First-principles data

r2SCAN run on HoCoC2 [Amm2] finished: elastic constant C44 = 152 GPa, elastic constant C55 = 89.8 GPa, elastic constant C66 = 90.1 GPa
r2SCAN run on RuZn4 [I4/m] finished: per-atom electron population of the occupied Ru(4d) states = 8.0, E_F-referenced center of mass of the occupied Ru 4d partial DOS = -2.03 eV, per-atom electron population of the occupied Zn(3d) states = 10, E_F-referenced center of mass of the occupied Zn 3d partial DOS = -7.50 eV
r²SCAN+rVV10 run on RbTiTe2 [C2/c] finished: per-atom electron population of the occupied Te(5p) states = 4.7, VBM-referenced center of mass of the occupied Te 5p partial DOS = -2.18 eV
r2SCAN run on Ba2Zn2Sn3 [Cmcm] finished: real part of the dielectric function at 633 nm = -0.52, imaginary relative permittivity (2nk) at 633 nm = 26
r2SCAN run on Hf6Zr2Fe [P-62m] finished: mean net atomic charge of Hf from Bader analysis = 0.52 e, mean net atomic charge of Zr from Bader analysis = -0.50 e, mean net atomic charge of Fe from Bader analysis = -2.15 e
r2SCAN run on CoNiAl2 [P4/mmm] finished: μ_Co = 0.77 μB, μ_Ni = 0.11 μB
r2SCAN run on Zr2MoCu [Fm-3m] finished: interband contribution to ε_2 at 0.5 eV = 60, interband contribution to ε_2 at 0.75 eV = 72, interband contribution to ε_2 at 1 eV = 44, interband contribution to ε_2 at 1.25 eV = 44, interband contribution to ε_2 at 1.5 eV = 41, interband contribution to ε_2 at 2 eV = 24
r2SCAN run on TiPd12Al3 [P4/mmm] finished: Ti 3d partial density of states at the Fermi level per eV per Ti atom = 0.66, Pd 4d partial density of states at the Fermi level per eV per Pd atom = 0.63, Al 3p partial density of states at the Fermi level per eV per Al atom = 0.12
r²SCAN+U+rVV10 run on MnGa2I2Cl6 [C2/m] finished: N_v at 300 K = 6e+20 per cm³, energy offset ΔE to the next same-spin valence band = 0.00 eV, energy separation between the spin-up and spin-down valence-band maxima = 0.01 eV
r2SCAN run on Ca2MgPt3Zn4 [P-4m2] finished: plasma frequency ω_p = 4.26 eV, r.m.s. Fermi speed = 6.10 ×10⁵ m/s, ρ·λ = 17.3 ×10⁻¹⁶ Ω m², plasma frequency along the direction where it is lowest = 3.69 eV, maximum plasma frequency = 4.52 eV, figure of merit ρλ along the optimal transport axis = 15.4 ×10⁻¹⁶ Ω m²
r²SCAN+U+rVV10 run on Mn3F8 [Cc] finished: elastic constant C11 = 76.8 GPa, elastic constant C12 = 27.3 GPa, elastic constant C13 = 22.6 GPa, elastic constant C22 = 112 GPa, elastic constant C23 = 19.0 GPa, elastic constant C33 = 20.9 GPa
r²SCAN shifted to the HSE06 gap run on Na2(H2SeO3)(SeO4)·H2O [Cmc2_1] finished: n(0) = 1.64, high-frequency relative permittivity = 2.68, RI at 589 nm = 1.66, Δn (long-wavelength limit) = 0.040, birefringence at 589 nm = 0.043, Abbe value = 50
r²SCAN+U shifted to the HSE06 gap run on Ni3TeO6 [R-3] finished: ordinary refractive index at 589 nm = 2.07, refractive index n in the crystallographic c direction at λ = 589 nm = 2.05
r2SCAN run on Sr4CaYCu4Ga2O14 [C2] finished: modulus of rigidity = 63.2 GPa, Young's modulus E = 162 GPa, transverse contraction ratio = 0.29, theoretical density = 5.48 g/cc, bulk modulus of elasticity = 125 GPa, universal anisotropy index A^U = 0.13
r2SCAN run on Y3Ru2Pd [P4/mmm] finished: real part of the dielectric function at 633 nm = -3.5, imaginary relative permittivity (2nk) at 633 nm = 13
r2SCAN run on Y3In4 [R-3] finished: interband contribution to ε_2 at 3 eV = 12, interband contribution to ε_2 at 5 eV = 6.9
r2SCAN run on CaAg2InS4 [I-42m] finished: electric field gradient V_zz at In = -3.89 ×10²¹ V/m², η_Q(In) = 0.00, magnitude of C_Q(In) = 72.7 MHz, maximum indium nuclear quadrupole resonance (NQR) frequency = 12.1 MHz, electric field gradient V_zz at S = -10.4 ×10²¹ V/m², η_Q(S) = 0.26
r²SCAN+rVV10 run on C12H16O2 [P-1] finished: cell volume per atom = 7.9 Å3/atom
r²SCAN+rVV10 run on Tl2PdAs2Se6 [P-3] finished: distance between the nearest arsenic and selenium atoms = 2.40 Å, distance between the nearest palladium and selenium atoms = 2.52 Å, distance between the nearest thallium and arsenic atoms = 3.19 Å
r2SCAN run on Y2GeS5 [P2_1/c] finished: B/G = 2.53, longitudinal wave speed c_L = 5.05 km s⁻¹, shear wave velocity = 2.57 km s⁻¹, Debye velocity = 2.88 km s⁻¹, Debye temperature = 308 K, minimum lattice thermal conductivity = 0.73 W/m-K
r2SCAN run on SrMg5In7 [Imm2] finished: cell volume per atom = 24.9 Å3/atom
r2SCAN run on CaTcO4 [I4_1/a] finished: largest sphere-integrated spin magnetic moment = 0.41 μB
r²SCAN+U run on Ni2Ge3O8 [C2/m] finished: per-atom electron population of the occupied Ni(3d) states = 8.2, VBM-referenced center of mass of the occupied Ni 3d partial DOS = -2.67 eV, per-atom electron population of the occupied Ge(4s) states = 0.6, VBM-referenced center of mass of the occupied Ge 4s partial DOS = -8.05 eV, per-atom electron population of the occupied Ge(4p) states = 0.9, VBM-referenced center of mass of the occupied Ge 4p partial DOS = -5.02 eV
r²SCAN+rVV10 run on C20H28CoN4O12 [P-1] finished: distance between the nearest cobalt and oxygen atoms = 2.05 Å